Computed values

Compound  Space group  System  Functional  Remark  Result
Ba4CaAl5Sn  P-6m2  Zn substituting for Sn, 1 in 4  r²SCAN  -  density of states within about 0.4 eV of the Fermi level 0.382 states/eV per atom
S3SeSnTi  Cm  two-dimensional (2D) nanosheet, 2 layers  r²SCAN  doubtful  ionization energy 6.47 eV
ScGeTe4  Cmc21  sheet, 2 layers  LDA  -  theoretical band gap 0.00 eV
CaFeOSe  Pnma  neutral missing iron atom, 32-atom cell, from the pure elements  HSE  doubtful: it includes the strain energy of another functional's geometry  formation energy 2.72 eV